Calculated properties

ZnAu6Pd5 [Immm] was studied in r2SCAN, where its ⟨q_Bader⟩(Pd) equals 0.03 e, its ⟨q_Bader⟩(Au) equals -0.14 e and its ⟨q_Bader⟩(Zn) equals 0.71 e.